Simulation summary

[HISS] monoclinic ordered GaTe0.5S0.5 (No. 12), 2D form, 1L nanosheet: effective mass of electrons = 0.21 m_0
[DFT (r2SCAN)] monoclinic ordered Cs0.2Rb0.8F (No. 12): effective mass of electrons = 0.46 m_0
[vdW-DF-C09] Hf4PtS10 (C2/m), sheet, 2 layers: effective mass of electrons = 0.66 m_0
[DFT (r2SCAN)] monoclinic ordered Zn0.5Cd0.25Hg0.25Te0.5Se0.5 (No. 5): effective mass of electrons = 0.08 m_0
[DFT (PBEsol)] orthorhombic ordered ZnSn0.5Si0.5N2 (No. 31): effective mass of electrons = 0.20 m_0
[SCAN+rVV10] Rb4CdP2 (R-3m): effective mass of electrons = 0.28 m_0
[vdW-DF3-opt1] trigonal SrAl2Ge2O8 (No. 147): effective mass of electrons = 0.43 m_0
[rMS-RPBEl] In3AsS3 (Cm): effective mass of electrons = 0.14 m_0
[DFT (PBEsol)] monoclinic Li2TaO3 (No. 12) (remark: doubtful: the gap is so narrow that the bands may be inverted): effective mass of electrons = 1.42 m_0
[DFT (r2SCAN)] α-Bi2O3 (P21/c): effective mass of electrons = 1.00 m_0
[HISS+SOC] MgTeMoO6 (P21212): effective mass of electrons = 1.47 m_0
[r2SCAN+D3(BJ)] monoclinic Sc2TeSeCl2 (No. 15): effective mass of electrons = 1.96 m_0
[hybrid DFT (HSE06)] monoclinic FrAsH (No. 12): effective mass of electrons = 0.32 m_0
[DFT (r2SCAN)] Ga2SeTe2 (Cc): effective mass of electrons = 0.31 m_0
[DFT (PBEsol)] cubic Cs2AgRhF6 (No. 225): effective mass of electrons = 0.89 m_0
[optPBE-vdW] orthorhombic ordered SrCaSi0.5Ge0.5 (No. 74): effective mass of electrons = 0.36 m_0